compound	case	method	remark	activation barrier (from the adsorbed state) [eV]	transition-state energy (relative to the separated reactants) [eV]	reverse barrier (from the adsorbed products) [eV]	overall barrier (largest rise from any state to a later one, desorption included) [eV]
α-cristobalite SiO2(101) with 4.9 single silanols per nm²	reaction O-Hf(C5H5)(NMe2)2* + H → O-Hf(C5H5)(NMe2)(NMeCH2)* + H2 (hydrogen abstraction by a radical; following O-H* + HfCp(NMe2)3 → O-Hf(C5H5)(NMe2)2* + HNMe2; the grafted Hf is bonded to one O of the surface), 1.63 nm² cell	ωB97M-V//r2SCAN+rVV10	not checked against measurements	0.07	0.24	0.81	0.24